Calculated properties

[r2SCAN] PbLaRhTiO6 [R3, #146]: volume = 12.2 Å³ per atom
[HSE06] boron monoselenide [P-3m1, #164]: theoretical band gap = 2.68 eV